bare, unpassivated (10-10) AlN, C atom (in C2H5O; bonded to 2 H, O and C) of reacted EtOH (split into C2H5O (on Al) and H (on N)), θ = 1.08 nm⁻² by HSE06 ΔSCF on r2SCAN+rVV10 geometries (remark: its lab check passed, but had no case like this; other products may be lower) → core-level C 1s binding energy (from the vacuum level of the adsorbate-free surface, calibrated to one measured line) 290.88 eV
gaseous hexafluoroacetylacetone (enol) (Hhfac), C atom (bonded to O and 2 C; C-O 1.31 Å, C-C 1.36 to 1.52 Å), isolated gas-phase molecule by PBEsol ΔSCF on r2SCAN+rVV10 geometries → core-level C 1s binding energy (from the vacuum level, calibrated to one measured line) 294.26 eV, core-level C 1s binding-energy shift (relative to C bonded to 4 H in gaseous CH4) 3.42 eV
hydroxylated monoclinic HfO2(-111), with 2.3 terminal OH and 2.3 bridging OH per nm², C atom (in C2H5Zn; bonded to 2 H, C and Zn) of the adsorbed product of the step O-H* + ZnEt2 → O-ZnEt* + C2H6, coverage 0.76 per nm² by HSE06 ΔSCF on r2SCAN+rVV10 geometries (remark: its lab check passed, but had no case like this; the product may have lower forms) → core-level C 1s binding energy (from the vacuum level of the adsorbate-free surface, calibrated to one measured line) 288.67 eV
amorphous SiO2 after drying, with 1.4 free OH/nm² and exposed, strained Si centers, C atom (bonded to 3 C and Ru; one of 3 alike) of intact adsorbed (2,4-dimethylpentadienyl)(ethylcyclopentadienyl)ruthenium, θ = 0.69 nm⁻² by r2SCAN ΔSCF on r2SCAN+rVV10 geometries (remark: its lab check passed, but had no case like this; one small patch, and a learned potential made the glass; the surface is metastable, as it has a lower form) → core-level C 1s binding energy (from the vacuum level of the adsorbate-free surface, calibrated to one measured line) 291.94 eV